Simulation summary

Formula; System; Method; Remark; ΔVL on adsorption with respect to the adsorbate-free substrate [eV]
(101) surface of α-cristobalite SiO2 with a single-silanol density of 4.9 nm⁻²; adsorbed product of the step O-H* + O-ZrCl3* → (O)2ZrCl2* + HCl (earlier: ZrCl4 binds at O-H and loses Cl as HCl), adsorbed at an areal density of 0.61/nm²; r2SCAN on r2SCAN+rVV10 geometries; the product may have lower forms; 0.15